DFT results

The Mössbauer hyperfine parameters of 193Ir in orthorhombic CuPdIrS4 (#74) was studied in DFT (r2SCAN), where its Ir quadrupole splitting equals -1.73 mm/s, its EFG Vzz (Ir) equals -11.2 ×10²¹ V/m² and its ηQ(Ir) equals 0.13.

Within DFT (r2SCAN), the Mössbauer hyperfine parameters of 193Ir in orthorhombic Sr6Ca3Ir (#63) is found to have an Ir quadrupole splitting of -0.59 mm/s, an EFG Vzz (Ir) of -3.80 ×10²¹ V/m² and a ηQ(Ir) of 0.26.

Within DFT (r2SCAN), the Mössbauer hyperfine parameters of 193Ir in tetragonal NbV2Ir (#131) is found to have an Ir quadrupole splitting of -0.47 mm/s, an EFG Vzz (Ir) of -3.04 ×10²¹ V/m² and a ηQ(Ir) of 0.14.

The 197Au Mössbauer spectrum of Y3AuZn2 (P4/mmm) was studied in DFT (r2SCAN), where its Au quadrupole splitting equals -0.93 mm/s, its EFG Vzz (Au) equals -8.74 ×10²¹ V/m² and its ηQ(Au) equals 0.00.

Within DFT (r2SCAN), the 193Ir Mössbauer spectrum of Sr2RhIrN2 (Pmmm) is found to have an Ir quadrupole splitting of -8.97 mm/s, an EFG Vzz (Ir) of -58.1 ×10²¹ V/m² and a ηQ(Ir) of 0.01.

Within DFT (r2SCAN), the Mössbauer hyperfine parameters of 197Au in tetragonal PtAgAu2 (#123) is found to have an Au quadrupole splitting of 0.13 mm/s, an EFG Vzz (Au) of 1.26 ×10²¹ V/m² and a ηQ(Au) of 0.00.

The Mössbauer hyperfine parameters of 197Au in tetragonal CaAuAl6 (#123) was studied in DFT (r2SCAN), where its Au quadrupole splitting equals -0.03 mm/s, its EFG Vzz (Au) equals -0.26 ×10²¹ V/m² and its ηQ(Au) equals 0.00.

Within DFT (r2SCAN), the Mössbauer hyperfine parameters of 197Au in tetragonal LaAu2ZnSi (#119) is found to have an Au quadrupole splitting of 1.44 mm/s, an EFG Vzz (Au) of 12.5 ×10²¹ V/m² and a ηQ(Au) of 0.73.